Calculated properties

Task: estimate the PBEsol ΔSCF on r2SCAN+rVV10 geometries result for a surface Mo atom (bonded to H and 10 Mo, and to Si of the adsorbate; level with the adsorbate-free surface's top heavy atom; one of 2 alike) beside the adsorbed product of the step SiH3(NiPr2) → SiH3* + NiPr2* on bare Mo(110) surface (coverage 0.89 × 10¹⁴ cm⁻²) (remark: its lab check passed, but had no case like this; the product may have lower forms).
Answer: core-level Mo 3d5/2 binding energy (from the Fermi level, calibrated to one measured line) 227.63 eV and core-level Mo 3d5/2 binding-energy shift (relative to the substrate's own line) -0.27 eV